Task: estimate the r2SCAN shifted to the HSE06 gap result for BaCa$_{2}$In$_{6}$O$_{12}$ (No. 174).
Answer: n(0) 1.99, optical permittivity ε$_{opt}$ 3.95, real refractive index (589 nm) 2.03, static electronic birefringence 0.020, birefringence at 589 nm 0.019 and Abbe no. 29

Task: estimate the r2SCAN shifted to the HSE06 gap result for K2Au(IO3)5 (Cmc21).
Answer: n(0) 2.00, optical permittivity ε$_{opt}$ 3.99, real refractive index (589 nm) 2.07, static electronic birefringence 0.217, birefringence at 589 nm 0.255 and Abbe no. 17

Q: What does r2SCAN shifted to the HSE06 gap give for BaPtSeO$_{6}$ (No. 149)?
A: The n(0) is 2.05, the optical permittivity ε$_{opt}$ is 4.22, the real refractive index (589 nm) is 2.12, the static electronic birefringence is 0.173, the birefringence at 589 nm is 0.203 and the Abbe no. is 23.

Q: What does r2SCAN shifted to the HSE06 gap give for Cu$_{3}$OF$_{5}$ (No. 7)?
A: The n(0) is 2.34, the optical permittivity ε$_{opt}$ is 5.45, the real refractive index (589 nm) is 3.24, the static electronic birefringence is 0.133, the birefringence at 589 nm is 0.300 and the direct absorption edge (α = 1 μm⁻¹) is 2.15 eV.

Task: estimate the r2SCAN+rVV10 shifted to the HSE06 gap result for C8H12N6O4 (P21/c).
Answer: n(0) 1.62, optical permittivity ε$_{opt}$ 2.61, real refractive index (589 nm) 1.63, static electronic birefringence 0.234, birefringence at 589 nm 0.246 and Abbe no. 50

Task: estimate the r2SCAN shifted to the HSE06 gap result for Sr$_{4}$Hf$_{3}$O$_{10}$ (No. 139).
Answer: n(0) 1.92, optical permittivity ε$_{opt}$ 3.70, real refractive index (589 nm) 1.95, static electronic birefringence 0.015, birefringence at 589 nm 0.016 and Abbe no. 43

Task: estimate the r2SCAN+rVV10 shifted to the HSE06 gap result for CsHoSiS$_{4}$ (No. 19).
Answer: n(0) 2.14, optical permittivity ε$_{opt}$ 4.58, real refractive index (589 nm) 2.21, static electronic birefringence 0.063, birefringence at 589 nm 0.076 and Abbe no. 22

Task: estimate the r2SCAN shifted to the HSE06 gap result for K2CaV2O7 (P-1).
Answer: n(0) 1.82, optical permittivity ε$_{opt}$ 3.30, real refractive index (589 nm) 1.86, static electronic birefringence 0.107, birefringence at 589 nm 0.114 and Abbe no. 29

Q: What does r2SCAN shifted to the HSE06 gap with spin–orbit coupling give for BiAuS2 (Cm)?
A: The n(0) is 3.49, the optical permittivity ε$_{opt}$ is 12.2, the real refractive index (589 nm) is 4.23, the static electronic birefringence is 0.583, the birefringence at 589 nm is 0.885 and the direct absorption edge (α = 1 μm⁻¹) is 1.31 eV.

Task: estimate the r2SCAN shifted to the HSE06 gap with spin–orbit coupling result for Rb$_{3}$Pb$_{2}$Br$_{5}$Cl$_{2}$ (No. 139).
Answer: n(0) 1.98, optical permittivity ε$_{opt}$ 3.93, real refractive index (589 nm) 2.15, static electronic birefringence 0.142, birefringence at 589 nm 0.221 and direct absorption edge (α = 1 μm⁻¹) 1.66 eV

Q: What does r2SCAN+rVV10 shifted to the HSE06 gap give for C$_{8}$H$_{8}$CuF$_{6}$N$_{4}$Sb (No. 2)?
A: The n(0) is 1.74, the optical permittivity ε$_{opt}$ is 3.01, the real refractive index (589 nm) is 1.84, the static electronic birefringence is 0.216, the birefringence at 589 nm is 0.338 and the Abbe no. is 5.9.

Q: What does r2SCAN+rVV10 shifted to the HSE06 gap give for KY$_{2}$CuBr$_{8}$ (No. 2)?
A: The n(0) is 1.81, the optical permittivity ε$_{opt}$ is 3.29, the real refractive index (589 nm) is 1.85, the static electronic birefringence is 0.066, the birefringence at 589 nm is 0.079 and the Abbe no. is 29.

Q: What does r2SCAN shifted to the HSE06 gap give for Th$_{3}$PuO$_{8}$ (No. 166)?
A: The n(0) is 2.11, the optical permittivity ε$_{opt}$ is 4.45, the real refractive index (589 nm) is 2.17, the static electronic birefringence is 0.051, the birefringence at 589 nm is 0.073 and the direct absorption edge (α = 1 μm⁻¹) is 2.98 eV.

Q: What does r2SCAN shifted to the HSE06 gap with spin–orbit coupling give for CaBiGaB$_{2}$O$_{7}$ (No. 35)?
A: The n(0) is 1.99, the optical permittivity ε$_{opt}$ is 3.96, the real refractive index (589 nm) is 2.04, the static electronic birefringence is 0.065, the birefringence at 589 nm is 0.074 and the Abbe no. is 26.

Q: What does r2SCAN+rVV10 shifted to the HSE06 gap give for Pb$_{9}$O$_{4}$Br$_{10}$ (No. 85)?
A: The n(0) is 2.30, the optical permittivity ε$_{opt}$ is 5.31, the real refractive index (589 nm) is 2.42, the static electronic birefringence is 0.055, the birefringence at 589 nm is 0.072 and the Abbe no. is 15.

Q: What does r2SCAN+rVV10 shifted to the HSE06 gap give for CsH$_{2}$F (No. 59)?
A: The n(0) is 1.47, the optical permittivity ε$_{opt}$ is 2.16, the real refractive index (589 nm) is 1.48, the static electronic birefringence is 0.029, the birefringence at 589 nm is 0.030 and the Abbe no. is 72.

Q: What does r2SCAN+rVV10 shifted to the HSE06 gap give for K$_{2}$NaGdCl$_{6}$ (No. 225)?
A: The n(0) is 1.60, the optical permittivity ε$_{opt}$ is 2.55, the real refractive index (589 nm) is 1.61, the Abbe no. is 50, the direct absorption edge (α = 1 μm⁻¹) is 6.27 eV and the computed blueshift of the absorption onset from the bandgap is 0.08 eV.

Q: What does r2SCAN+rVV10 shifted to the HSE06 gap give for CuCd$_{3}$Cl$_{8}$ (No. 12)?
A: The n(0) is 1.84, the optical permittivity ε$_{opt}$ is 3.38, the real refractive index (589 nm) is 1.88, the static electronic birefringence is 0.076, the birefringence at 589 nm is 0.087 and the direct absorption edge (α = 1 μm⁻¹) is 3.02 eV.

Task: estimate the r2SCAN shifted to the HSE06 gap result for Zn$_{2}$SiF$_{8}$ (No. 12).
Answer: n(0) 1.46, optical permittivity ε$_{opt}$ 2.13, real refractive index (589 nm) 1.47, static electronic birefringence 0.013, birefringence at 589 nm 0.014 and Abbe no. 110

Q: What does r2SCAN shifted to the HSE06 gap give for Cu$_{2}$MnGeS$_{4}$ (No. 121)?
A: The n(0) is 2.67, the optical permittivity ε$_{opt}$ is 7.12, the real refractive index (589 nm) is 3.05, the static electronic birefringence is 0.080, the birefringence at 589 nm is 0.133 and the direct absorption edge (α = 1 μm⁻¹) is 1.95 eV.

Q: What does r2SCAN shifted to the HSE06 gap give for LiCu3Ru2O6 (C2/m)?
A: The n(0) is 3.22, the optical permittivity ε$_{opt}$ is 10.3, the real refractive index (589 nm) is 3.69, the static electronic birefringence is 0.146, the birefringence at 589 nm is 0.991 and the direct absorption edge (α = 1 μm⁻¹) is 1.60 eV.

Q: What does r2SCAN+rVV10 shifted to the HSE06 gap give for KHgBrF2 (P21/m)?
A: The n(0) is 1.72, the optical permittivity ε$_{opt}$ is 2.97, the real refractive index (589 nm) is 1.76, the static electronic birefringence is 0.198, the birefringence at 589 nm is 0.224 and the Abbe no. is 25.

Task: estimate the r2SCAN+rVV10 shifted to the HSE06 gap result for RbAuUSe3 (Cmcm).
Answer: n(0) 2.51, optical permittivity ε$_{opt}$ 6.32, real refractive index (589 nm) 2.86, static electronic birefringence 0.336, birefringence at 589 nm 0.738 and direct absorption edge (α = 1 μm⁻¹) 2.20 eV

Q: What does r2SCAN shifted to the HSE06 gap with spin–orbit coupling give for SnI4 (P-43m)?
A: The n(0) is 2.18, the optical permittivity ε$_{opt}$ is 4.74, the real refractive index (589 nm) is 2.34, the direct absorption edge (α = 1 μm⁻¹) is 1.47 eV, the computed blueshift of the absorption onset from the bandgap is 0.06 eV and the direct absorption edge (α = 10 μm⁻¹) is 2.90 eV.
Experimentally, SnI4 (cubic, Pa-3) has a refractive index of 2.106 (at 589 nm).